DFT results

With PBEsol, we obtain for the (110) surface of ZnCN2 (space group I-42d) (12.4 Å film) an ionization potential of 6.15 eV. Calculations on the (010) Cd1 H1 Rb2 Sb1 surface (space group P2₁/m) (9.4 Å thick) with r2SCAN yield an ionization potential of 2.96 eV. Calculations on a thin (100)-oriented layer of Be1 Te3 Zn2 (around 8 Å thick, {110} surface in the parent cubic setting, substitutional S on the outermost Te sites) with PBEsol yield an ionization potential of 5.47 eV. Calculations on the (112̄0) F6 Na2 Th1 surface (space group P3̄1m) (5.6 Å thick) with HSE12+SOC yield an ionization potential of 9.61 eV. With PBEsol, we obtain for a sheet of Bi2Sb4SeTe8 (remark: doubtful) an ionization potential of 5.03 eV. With r2SCAN, we obtain for the (100) surface of RbAgO2 (space group Cmcm) (4.6 Å film) an ionization potential of 3.67 eV. Calculations on a 2D sheet of Bi1 In1 Sb2 Te6 with r2SCAN (remark: doubtful) yield an ionization potential of 5.20 eV. Calculations on a 2D sheet of Cl1 Fe1 Mo1 O4 (space group P4/nmm) (thickness of 2 layers) with TASK (remark: not the ground state) yield an ionization potential of 8.83 eV. Calculations on a neutral Te vacancy in a sheet of InSiTe3 (30-atom cell) with PBEsol (remark: doubtful) yield an ionization potential of 5.13 eV. Calculations on a 2D sheet of In1 Sb1 Se3 (space group P3m1) (thickness of 3 layers) with HLE17 (remark: doubtful) yield an ionization potential of 5.94 eV. Calculations on a 2D sheet of At1 Ca1 F1 (space group P4/nmm) (thickness of 3 layers) with HSEsol yield an ionization potential of 6.33 eV. Calculations on a 2D sheet of As1 P5 with r2SCAN (remark: doubtful) yield an ionization potential of 5.32 eV.